Computed values

- Nb3Au [Pm-3n], Bi substituting for Nb, 1 in 24: r2SCAN ΔE_sub 1.09 eV
- CuAu [Pmma, orthorhombic], Au-site Ga, substitution level 1/16: PET-OMat-S (machine-learned potential) ΔE_sub -0.13 eV
- Pd14FeTa [P4/mmm, tetragonal], Pd-site Pt (site 4 of 5), substitution level 1/28: MS-PBEl (remark: doubtful: it includes the strain energy of another functional's geometry) ΔE_sub -0.25 eV
- GaIn5P4As2 [P-4m2, tetragonal], In-site Mg (next to 2 As and 2 P), substitution level 1/10: PET-OMat-S (machine-learned potential) ΔE_sub -0.06 eV
- Al3ZnSc3Ge2 [P31m, trigonal], Ge-site Ga, substitution level 1/6: LDA (remark: doubtful: it includes the strain energy of another functional's geometry) ΔE_sub 0.33 eV
- In2ZnMg6 [P-62m, hexagonal], Mg-site Cd (12-fold site), substitution level 1/18: PBEsol ΔE_sub 0.08 eV
- Mo7RuN8 [P3m1], F substituting for N (site 4 of 4), 1 in 16: r2SCAN ΔE_sub 0.32 eV
- SnIn2GeTe4 [P2/m, monoclinic], Ge-site Sb, substitution level 1/4: SCAN+rVV10 (remark: doubtful: it includes the strain energy of another functional's geometry) ΔE_sub -0.06 eV
- SnAg2Se2Te [Cm, monoclinic], Te-site As, substitution level 1/6: PBEsol ΔE_sub 0.49 eV
- BiBa2SbO6 [C2/m, monoclinic], Bi-site Ge, substitution level 1/4: HSE06 ΔE_sub 0.63 eV
- Ta2Si [Pnma], Ru substituting for Ta (10-fold site), 1 in 16: PET-OMat-S (machine-learned potential) ΔE_sub 0.08 eV
- In3Pd2Sr2 [C2/m, monoclinic], In-site Cd (4-fold site), substitution level 1/12: vdW-DF2 (remark: doubtful: it includes the strain energy of another functional's geometry) ΔE_sub -0.03 eV
- 4Hb-TaSe2 [P63/mmc, hexagonal], Ta-site Cu (site 2 of 2), substitution level 1/12: rVV10 ΔE_sub 3.07 eV
- Ca4Pd2N [I4/mmm], H substituting for N, 1 in 5: PBEsol ΔE_sub 0.57 eV
- famatinite Cu3SbS4 [I-42m], Ta substituting for Cu (site 1 of 2), 1 in 12: PBEsol ΔE_sub -0.54 eV
- Au2Ti [I4/mmm, tetragonal], Au-site Pb, substitution level 1/18: MACE-MPA-0 (machine-learned potential) ΔE_sub 2.08 eV